We ran PBE0-D3(BJ)/SMD//B3LYP-D4 with no outer waters and a literature proton hydration energy on the aqueous equilibrium [As(C6H4O2)(OH)] ⇌ [AsO(C6H4O2)]⁻ + H⁺ (ligand, in any protonation state: catecholate) (remark: the same calculation in ωB97M-V/SMD missed its lab check; the method's mean absolute error on like measurements is 4.1 log units) and found that its pKa at 25 °C is 12.0.